r²SCAN+rVV10 gives VCuTl2Se4 (1 0 0) (space group No. 13) an ionization energy of 4.67 eV.
r2SCAN gives Sn5Ag3P6 (2 1 1) (space group No. 121) (remark: may be polar) a surface energy γ of 0.63 J m-2.
r²SCAN+rVV10 predicts that Cr3GaTe8 (space group No. 166) has a formation enthalpy of -0.27 eV atom⁻¹.
G0W0 with spin-orbit coupling gives Si15As16P2S15 (space group No. 1) a calculated VBM–CBM gap of 0.89 eV.
r2SCAN gives the (110) surface of Ga4SnSb2Te (space group I-42m) a surface energy γ of 0.53 J m-2.
r²SCAN+rVV10 gives CdMgSi2P4 (2 1 0) (space group No. 7) a surface energy γ of 0.90 J m-2.
HSE06 predicts that La2CsSbS2 (space group No. 164) has a calculated smallest direct gap of 1.61 eV and a calculated electronic band gap E_g with SOC included of 0.81 eV.
r2SCAN gives Cd5Be2O7 (space group C2) a formation enthalpy of -1.62 eV atom⁻¹.
r2SCAN gives Zr12BaC9O6 (space group No. 123) an average volume per atom of 13.7 Å³ per atom.
HSE06 gives PbCsF3 (space group No. 63) a formation enthalpy of -2.55 eV atom⁻¹.
r2SCAN predicts that Fe3Si (space group No. 194) has a mass density of 7.09 g/cc, an energy relative to competing phases of 60 meV/atom, a cohesive energy (E_coh) of 4.82 eV atom⁻¹ and a total density of states (TDOS) at E_F of 0.56 per eV per atom. In experiments on Fe3Si (gupeiite, Fm-3m), the density is 7.15 g/cm³.
r2SCAN predicts that CaGeB2O6 (space group No. 148) has a net magnetic moment μ of 0.00 μB per atom.
PBEsol predicts that Pt3NbTi (space group No. 107) has a formation enthalpy of -0.74 eV atom⁻¹.
HSE06 predicts that Sc2Te2Se (space group No. 71) has a calculated VBM–CBM gap of 0.29 eV.
HSE06 predicts that LiLa3GeS7 (space group P63) has a calculated smallest direct gap of 3.02 eV and a calculated electronic band gap E_g with SOC included of 2.80 eV. When it is measured, the band gap is 3.02 eV (hexagonal).
r2SCAN predicts that CdTb2Te4 (space group No. 227) (remark: 4f moments left out) has a net magnetic moment μ of 0.00 μB per atom.